{"formula": "(0 1 0) Na2InGaGe4N8 surface", "sg": "Pc", "case": "against: water", "xc": "band alignment in G0W0 (on r2SCAN's bands)", "quasiparticle ionisation energy (IE) from G_0W_0 [eV]": 6.23, "electron affinity from one-shot GW [eV]": 3.04, "G₀W₀ band-edge margin for HER at pH 7 [eV]": 0.99, "G0W0 driving force for oxygen evolution at pH 7 [eV]": 0.98, "lower of the G0W0 driving forces for HER and OER on the most stable facet at pH 7 [eV]": 0.98}
{"formula": "thallium gallium diselenide (TlGaSe2)", "sg": "P-4m2", "xc": "r2SCAN+rVV10", "formation energy [eV/atom]": -0.50}
{"formula": "Zn3W3O8", "sg": "P213", "xc": "r²SCAN", "atomic volume [Å³/atom]": 11.1}
{"formula": "YAsS", "sg": "Pnma", "case": "elements: metals", "xc": "r²SCAN", "E_form of the lowest-energy stoichiometric antisite pair [eV]": 4.91}
{"formula": "NbInAl2", "sg": "I4/mmm", "xc": "PBEsol", "atomic volume [Å³/atom]": 17.3}
{"formula": "RbK2SeF", "sg": "Pna21", "xc": "r²SCAN", "density ρ [g cm⁻³]": 3.07, "energy relative to competing phases [meV per atom]": 14, "cohesive energy per atom [eV/atom]": 3.10}
{"formula": "magnesium bismuthate (Bi2MgO6)", "sg": "P-31m", "xc": "r²SCAN", "density ρ [g cm⁻³]": 7.71, "energy relative to competing phases [meV per atom]": 119, "cohesive energy per atom [eV/atom]": 3.87}
{"formula": "KAl7Si2F30", "sg": "C2/c", "xc": "r²SCAN", "net magnetization [μ_B/atom]": 0.00}